| compound | system | method | remark | result |
|---|---|---|---|---|
| bare AlN(10-10) surface | ordered monolayer of the carboxylic acid C7H5F9O2 (R-COOH → RCOO* + H*, R = 1H,1H,2H,2H-perfluorohexyl, H* on a surface anion), packing density 2.16 molecules/nm², 1 per supercell | optB88-vdW on rev-vdW-DF2 geometries | not checked against measurements | reaction energy per molecule (from the uncoated surface and the gas, negative if favourable) -5.52 eV |
| bare (111)-oriented platinum surface | ordered monolayer of the carboxylic acid C8H8O2 (R-COOH → RCOO* + ½ H2, R = benzyl), packing density 4.28 molecules/nm², 2 per supercell | optB88-vdW on rev-vdW-DF2 geometries | not checked against measurements | reaction energy per molecule (from the uncoated surface and the gas, negative if favourable) -0.89 eV |
| hydroxylated wurtzite ZnO(0001), with 5.6 bridging OH per nm² | ordered monolayer of the silanetriol C10H7F17O3Si (O-H* + R-Si(OH)3 → O-Si(OH)2R* + H2O, R = 1H,1H,2H,2H-perfluorodecyl), packing density 3.7 molecules/nm², 2 per supercell | BEEF-vdW on rev-vdW-DF2 geometries | not checked against measurements; the polar slab has an unscreened field; the silanes aren't cross-linked; protons moved, so the layer isn't quite the equation's product; includes a rearrangement of the surface | reaction energy per molecule (from the uncoated surface and the gas, negative if favourable) -1.84 eV |
| hydroxylated (0001) surface of α-quartz SiO2 (geminal silanols, 9.7 OH/nm²) | ordered monolayer of the silanetriol C11H27NO3Si (O-H* + R-Si(OH)3 → O-Si(OH)2R* + H2O, R = 11-aminoundecyl), packing density 4.87 molecules/nm², 1 per supercell | optB88-vdW on rev-vdW-DF2 geometries | not checked against measurements; the silanes aren't cross-linked; includes a rearrangement of the surface | reaction energy per molecule (from the uncoated surface and the gas, negative if favourable) -1.90 eV |
| clean rutile GeO2 (110) surface | ordered monolayer of the amine C8H19N (R-NH2 → RNH2*, R = octyl), packing density 4.2 molecules/nm², 3 per supercell | BEEF-vdW on rev-vdW-DF2 geometries | not checked against measurements; sensitive to the slab's thickness; not every molecule is bonded to the surface | reaction energy per molecule (from the uncoated surface and the gas, negative if favourable) -1.61 eV |
| bare (111)-oriented gold surface | ordered monolayer of the phosphonic acid C6H7O3P (R-PO(OH)2 → RPO3* + H2, R = phenyl), packing density 4.58 molecules/nm², 2 per supercell | BEEF-vdW on rev-vdW-DF2 geometries | not checked against measurements; without the herringbone reconstruction | reaction energy per molecule (from the uncoated surface and the gas, negative if favourable) 1.49 eV; work function of the uncoated surface 5.38 eV |
| 4H-SiC(0001), with one OH on each top Si atom | ordered monolayer of the aminosilane C16H37NSi (O-H* + R-SiMe2(NMe2) → O-SiMe2R* + HNMe2, R = dodecyl), 2.04 molecules per nm², 1 per cell | r2SCAN+rVV10 on rev-vdW-DF2 geometries | not checked against measurements; on the hexagonally stacked one of this polytype's two terraces | reaction energy per molecule (from the uncoated surface and the gas, negative if favourable) -1.20 eV |
| bare tetragonal SrTiO3(001), TiO2-ended | ordered monolayer of the carboxylic acid C11H5F17O2 (R-COOH → RCOO* + H*, R = 1H,1H,2H,2H-perfluorodecyl, H* on a surface anion), packing density 2.2 molecules/nm², 2 per supercell | optB88-vdW on rev-vdW-DF2 geometries | not checked against measurements | reaction energy per molecule (from the uncoated surface and the gas, negative if favourable) -3.25 eV |
| bare (0001)-oriented cobalt surface | ordered monolayer of the carboxylic acid C7HF5O2 (R-COOH → RCOO* + ½ H2, R = pentafluorophenyl), packing density 2.72 molecules/nm², 1 per supercell | optB88-vdW on rev-vdW-DF2 geometries | not checked against measurements | reaction energy per molecule (from the uncoated surface and the gas, negative if favourable) -1.48 eV |
| bare (111)-oriented rhodium surface | ordered monolayer of the alkyne C8H6 (R-C≡CH → RCC* + ½ H2, R = phenyl), packing density 4.02 molecules/nm², 2 per supercell | rev-vdW-DF2 | not checked against measurements | reaction energy per molecule (from the uncoated surface and the gas, negative if favourable) -2.41 eV; reaction energy per area (from the uncoated surface and the gas, negative if favourable) -9.7 eV/nm²; work function of the uncoated surface 5.45 eV |
| bare (10-10)-oriented ruthenium surface | ordered monolayer of the phosphonic acid C4H11O3P (R-PO(OH)2 → RPO3H* + ½ H2, R = butyl), packing density 4.36 molecules/nm², 1 per supercell | BEEF-vdW on rev-vdW-DF2 geometries | not checked against measurements | reaction energy per molecule (from the uncoated surface and the gas, negative if favourable) -2.21 eV; work function of the uncoated surface 4.96 eV |
| bare (110)-oriented tantalum surface | ordered monolayer of the carboxylic acid C8H8O2 (R-COOH → RCOO* + ½ H2, R = benzyl), packing density 4.35 molecules/nm², 2 per supercell | rev-vdW-DF2 | not checked against measurements; a carboxylate has bent over, and binds through its carbon too | reaction energy per molecule (from the uncoated surface and the gas, negative if favourable) -3.63 eV; reaction energy per area (from the uncoated surface and the gas, negative if favourable) -15.8 eV/nm² |
| bare GaN(10-10) surface | ordered monolayer of the alcohol C4H10O (R-OH → RO* + H*, R = butyl, H* on a surface anion), packing density 2.43 molecules/nm², 2 per supercell | r2SCAN+rVV10 on rev-vdW-DF2 geometries | not checked against measurements | reaction energy per molecule (from the uncoated surface and the gas, negative if favourable) -2.88 eV |
| hydroxylated rutile SnO2(110), with 4.7 terminal OH and 4.7 bridging OH per nm² | ordered monolayer of the silanetriol C8H20O3Si (O-H* + R-Si(OH)3 → O-Si(OH)2R* + H2O, R = octyl), packing density 4.66 molecules/nm², 2 per supercell | rev-vdW-DF2 | not checked against measurements; sensitive to the slab's thickness; the silanes aren't cross-linked | reaction energy per molecule (from the uncoated surface and the gas, negative if favourable) -0.80 eV; reaction energy per area (from the uncoated surface and the gas, negative if favourable) -3.7 eV/nm² |
| bare (0001)-oriented titanium surface | ordered monolayer of the phosphonic acid C18H39O3P (R-PO(OH)2 → RPO3H* + ½ H2, R = octadecyl), packing density 3.85 molecules/nm², 2 per supercell | BEEF-vdW on rev-vdW-DF2 geometries | not checked against measurements; r2SCAN+rVV10's magnetism here may be an artefact; a packing that reacted further is lower, so the layer may not last; without spin, though the layer may be magnetic | reaction energy per molecule (from the uncoated surface and the gas, negative if favourable) -4.12 eV |
| bare ZrN(100) | ordered monolayer of the amine C18H39N (R-NH2 → RNH2*, R = octadecyl), 3.82 molecules per nm², 2 per cell | rev-vdW-DF2 | not checked against measurements | reaction energy per molecule (from the uncoated surface and the gas, negative if favourable) -2.44 eV; reaction energy per area (from the uncoated surface and the gas, negative if favourable) -9.3 eV/nm²; work function of the uncoated surface 2.72 eV |
| bare RuAl(110) surface | ordered monolayer of the thiol C11H24OS (R-SH → RS* + ½ H2, R = 11-hydroxyundecyl), packing density 3.19 molecules/nm², 2 per supercell | BEEF-vdW on rev-vdW-DF2 geometries | not checked against measurements; r2SCAN+rVV10's magnetism here may be an artefact | reaction energy per molecule (from the uncoated surface and the gas, negative if favourable) -2.35 eV; work function of the uncoated surface 4.91 eV |
| bare WC(0001), ending in W | ordered monolayer of the amine C12H27N (R-NH2 → RNH2*, R = dodecyl), packing density 3.9 molecules/nm², 2 per supercell | r2SCAN+rVV10 on rev-vdW-DF2 geometries | not checked against measurements | reaction energy per molecule (from the uncoated surface and the gas, negative if favourable) -2.14 eV; work function of the uncoated surface 5.15 eV |
| bare rutile TiO2(110) | ordered monolayer of the thiol C11H24S (R-SH → RS* + H*, R = undecyl, H* on a surface anion), 3.49 molecules per nm², 2 per cell | optB88-vdW on rev-vdW-DF2 geometries | not checked against measurements; sensitive to the slab's thickness; protons moved, so the layer isn't quite the equation's product | reaction energy per molecule (from the uncoated surface and the gas, negative if favourable) -2.10 eV |
| hydroxylated monoclinic-phase HfO2 (001), bridging OH density 7.6 per nm² | ordered monolayer of the silanetriol C8H20O3Si (O-H* + R-Si(OH)3 → O-Si(OH)2R* + H2O, R = octyl), packing density 3.79 molecules/nm², 1 per supercell | optB88-vdW on rev-vdW-DF2 geometries | not checked against measurements; the silanes aren't cross-linked | reaction energy per molecule (from the uncoated surface and the gas, negative if favourable) -2.03 eV |
| bare (111)-oriented nickel surface | ordered monolayer of the carboxylic acid C12H25NO2 (R-COOH → RCOO* + ½ H2, R = 11-aminoundecyl), packing density 3.85 molecules/nm², 1 per supercell | optB88-vdW on rev-vdW-DF2 geometries | not checked against measurements | reaction energy per molecule (from the uncoated surface and the gas, negative if favourable) -2.33 eV |
| bare (111)-oriented iridium surface | ordered monolayer of the amine C6H7N (R-NH2 → RNH2*, R = phenyl), packing density 4.49 molecules/nm², 2 per supercell | rev-vdW-DF2 | not checked against measurements; a thicker slab probably binds a little more strongly; not every molecule is bonded to the surface | reaction energy per molecule (from the uncoated surface and the gas, negative if favourable) -1.15 eV; reaction energy per area (from the uncoated surface and the gas, negative if favourable) -5.2 eV/nm² |
| bare (111)-oriented silver surface | ordered monolayer of the phosphonic acid C10H6F17O3P (R-PO(OH)2 → RPO3* + H2, R = 1H,1H,2H,2H-perfluorodecyl), packing density 3.47 molecules/nm², 1 per supercell | r2SCAN+rVV10 on rev-vdW-DF2 geometries | not checked against measurements | reaction energy per molecule (from the uncoated surface and the gas, negative if favourable) -1.02 eV; work function of the uncoated surface 4.51 eV |
| bare (111)-oriented aluminum surface | ordered monolayer of the amine C10H6F17N (R-NH2 → RNH2*, R = 1H,1H,2H,2H-perfluorodecyl), packing density 3.63 molecules/nm², 1 per supercell | BEEF-vdW on rev-vdW-DF2 geometries | not checked against measurements; a thicker slab binds a little more weakly | reaction energy per molecule (from the uncoated surface and the gas, negative if favourable) -1.39 eV |